{"compound": "alpha-aluminum(III) oxide", "space_group": "R-3c, rhombohedral", "system": "C–La complex (C_Al–La_Al), charge 0, spin 1/2, about C1 symmetry, nucleus: Al with 6 O at 1.83 to 1.98 Å, 2.67 Å from the atom with the most spin", "method": "PBEsol on HSE06 geometries", "remark": "the isotropic part lacks core polarization", "a_iso(²⁷Al) [MHz]": 33.6, "b(²⁷Al) = (A∥ − A_iso)/2 [MHz]": 2.30}
{"compound": "wurtzite aluminium nitride", "system": "Mg–Mg complex (Mg_Al–Mg_Al), charge -1, spin 1/2, about Cs symmetry, nucleus: Al with 4 N at 1.86 to 1.89 Å, 1.86 Å from the atom with the most spin, mean of 2 alike", "method": "DD-PBE0 on HSE06 geometries", "remark": "the isotropic part lacks core polarization", "a_iso(²⁷Al) [MHz]": -26.0, "b(²⁷Al) = (A∥ − A_iso)/2 [MHz]": 0.72}